crystal	space group	case	experiment	theory	remark	result
Zn2AsBr	No. 160	-	-	PET-OMAD-S+D3(BJ) (machine-learned potential)	-	B_0 40 GPa
PbSnO2Cl2	Pc	sheet, 2 layers	-	optB88-vdW	-	ionization energy 7.16 eV
scheelite-type lead tungsten oxide	-	-	formation enthalpy -1121 kJ/mol (298 K)	PBE	-	E_f -1.98 eV atom⁻¹
Si7Ge	P-43m	-	-	PBE0	-	calculated bandgap energy 1.67 eV
alpha-GeTe	R3m	(11-20) surface, 10.6 Å film	-	r2SCAN	doubtful: it includes the strain energy of another functional's geometry	γ_surf 0.34 J/m^2
Al2CaSi2	-	thin film exposing the (11-20) face, approximately 8 Å thick, with Y on the outermost Ca sites	-	PBEsol	-	average DOS within approximately ±0.2 eV of the Fermi level 0.448 states/eV per atom
Al3Rh2Ir	No. 12	-	-	PET-OMat-S (machine-learned potential)	without LO-TO splitting	highest optical phonon frequency at Γ 340 cm^-1
AlGa3P4	No. 115	point defect As_P (next to 4 Ga), substitution level 1/16	-	PBEsol	-	a-axis length 3.864 Å; length of lattice vector c 10.90 Å; average nearest-neighbor distance at the 4-coordinate dopant site 2.422 Å; relative change in mean atomic volume 0.764 %